Co4Ni3 in I4/mmm was studied in DFT (PBEsol), where its density of states N(E) averaged over approximately EF ± 0.2 eV equals 1.113 states/eV per atom, its spin polarisation in the vicinity of the Fermi level equals -72.12 %, its isotropic shear modulus μ (Hill approximation) equals 113.9 GPa, its isotropic Young's modulus in the Voigt–Reuss–Hill (VRH) scheme equals 294.8 GPa, its elastic stiffness coefficient c11 equals 433.2 GPa and its elastic stiffness coefficient c12 equals 85.26 GPa. Within HSEsol, NbC2 (niobium dicarbide) in P6/mmm (in the unit cell of NbB2) is found to have a density of states N(E) averaged over approximately EF ± 0.2 eV of 0.421 states/eV per atom and a Fermi velocity averaged over the Fermi surface of 9.001 10⁵ m/s. Ta4Ti5 in I4/mmm was studied in SCAN, where its density of states N(E) averaged over approximately EF ± 0.2 eV equals 1.813 states/eV per atom. Within r2SCAN meta-GGA, IrGa2 in Fm-3m is found to have a density of states N(E) averaged over approximately EF ± 0.2 eV of 0.413 states/eV per atom and a Fermi velocity averaged over the Fermi surface of 9.029 10⁵ m/s. NbTi2O6 in P312 was studied in r2SCAN meta-GGA (remark: doubtful: the cells may be in different spin or electronic states, so their differences needn't come from the stated change), where its density of states N(E) averaged over approximately EF ± 0.2 eV equals 0.631 states/eV per atom. Within revTPSS, FePd2Ni in P2/m is found to have a density of states N(E) averaged over approximately EF ± 0.2 eV of 0.914 states/eV per atom, a Fermi velocity averaged over the Fermi surface of 3.204 10⁵ m/s, a spin polarisation in the vicinity of the Fermi level of -68.25 % and a maximum atom-resolved spin moment of 3.082 Bohr magnetons. Within DFT-LDA, In4NAs3 in P3m1 (ε_[0001] = +3%, uniaxial) is found to have a density of states N(E) averaged over approximately EF ± 0.2 eV of 0.127 states/eV per atom. beta-NiMn (ε = +2% along [001], all other strain components zero) was studied in r2SCAN meta-GGA, where its density of states N(E) averaged over approximately EF ± 0.2 eV equals 0.498 states/eV per atom, its Fermi velocity averaged over the Fermi surface equals 4.329 10⁵ m/s, its spin polarisation in the vicinity of the Fermi level equals -35.17 %, its maximum atom-resolved spin moment equals 3.900 Bohr magnetons, its elastic strain energy equals 3.036 meV/atom and its uniaxial normal stress (compression negative) equals 3.817 GPa. Within DFT-LDA, Ni3AgSb2Bi in Cm is found to have a density of states N(E) averaged over approximately EF ± 0.2 eV of 0.448 states/eV per atom. RhPt3 in Pm-3m was studied in DFT (PBEsol), where its density of states N(E) averaged over approximately EF ± 0.2 eV equals 1.765 states/eV per atom and its Fermi velocity averaged over the Fermi surface equals 3.561 10⁵ m/s. Within MS-PBEl, Cu7Cd in Fm-3m (ε = +1.5% along [001], all other strain components zero) is found to have a density of states N(E) averaged over approximately EF ± 0.2 eV of 0.317 states/eV per atom. PtIrGeSi in Pm ((010) biaxial strain, ε = -1.5%) was studied in r2SCAN+rVV10, where its density of states N(E) averaged over approximately EF ± 0.2 eV equals 0.138 states/eV per atom. Within HSE06 hybrid DFT, TiCr5Ga2 in P-4m2 is found to have a density of states N(E) averaged over approximately EF ± 0.2 eV of 0.349 states/eV per atom. Within HSE06 hybrid DFT, MgCuSTe in P4/mmm (at 4.5 GPa) is found to have a density of states N(E) averaged over approximately EF ± 0.2 eV of 0.276 states/eV per atom and a Fermi velocity averaged over the Fermi surface of 6.936 10⁵ m/s. RePd5 in Cmmm (+2.4% biaxial (001) strain at constant perpendicular cell length) was studied in DFT (PBEsol), where its density of states N(E) averaged over approximately EF ± 0.2 eV equals 0.954 states/eV per atom, its elastic strain energy equals 24.65 meV/atom and its direction-averaged in-plane stress σip (positive for tension) equals 10.57 GPa. SnSb3 in I4/mmm was studied in WC, where its density of states N(E) averaged over approximately EF ± 0.2 eV equals 0.501 states/eV per atom. TiMo5 in Cmmm was studied in HSE06 hybrid DFT, where its density of states N(E) averaged over approximately EF ± 0.2 eV equals 0.363 states/eV per atom. When MnSi (P213) is measured, the ordered moment is 0.4 μB (cubic B20, for Mn, helimagnetic ordered state). B20 MnSi in P213 was studied in DFT (PBEsol), where its density of states N(E) averaged over approximately EF ± 0.2 eV equals 0.692 states/eV per atom, its spin polarisation in the vicinity of the Fermi level equals -34.66 % and its maximum atom-resolved spin moment equals 0.933 Bohr magnetons. Within LAK, MnCo7 in Fm-3m (+2% biaxial strain in the (001) plane) is found to have a density of states N(E) averaged over approximately EF ± 0.2 eV of 0.540 states/eV per atom, a spin polarisation in the vicinity of the Fermi level of -55.66 % and a maximum atom-resolved spin moment of 3.323 Bohr magnetons. CaCePd2As2 in P-3m1 was studied in PBEsol+SOC (remark: doubtful: the average over energy may be far from the value at the Fermi level itself, and can even change the other way), where its density of states N(E) averaged over approximately EF ± 0.2 eV equals 1.857 states/eV per atom. Sc5RhPd4 in P4/mmm was studied in r2SCAN meta-GGA, where its density of states N(E) averaged over approximately EF ± 0.2 eV equals 0.562 states/eV per atom. Within DFT (PBEsol), Rh4NiCu5 in P3m1 is found to have a density of states N(E) averaged over approximately EF ± 0.2 eV of 1.064 states/eV per atom, a spin polarisation in the vicinity of the Fermi level of -12.92 % and a maximum atom-resolved spin moment of 0.635 Bohr magnetons. Within SCAN+rVV10, VFe2Ni5 in I4/mmm (remark: doubtful) is found to have a density of states N(E) averaged over approximately EF ± 0.2 eV of 0.514 states/eV per atom, a spin polarisation in the vicinity of the Fermi level of -68.71 % and a maximum atom-resolved spin moment of 2.856 Bohr magnetons. Within WC, PuGa in R-3m (remark: not the ground state) is found to have a density of states N(E) averaged over approximately EF ± 0.2 eV of 2.305 states/eV per atom, a Fermi velocity averaged over the Fermi surface of 2.081 10⁵ m/s, a spin polarisation in the vicinity of the Fermi level of 63.37 % and a maximum atom-resolved spin moment of 3.942 Bohr magnetons.